Computed values

HfO2 (space group Pca21), La on Hf's site, charge 0, spin 1/2, about C1 symmetry, nucleus: La with 8 O at 2.29 to 2.97 Å, part of the defect, 2.32 Å from the atom with the most spin by r2SCAN on HSE06 geometries (remark: a lower, rearranged state exists; the electron may be partly the host's own) => net spin on the atom (in its Voronoi cell) 0.033 electrons